PtSnS (Pca21), (010) surface / r2SCAN / ionisation energy: 5.75 eV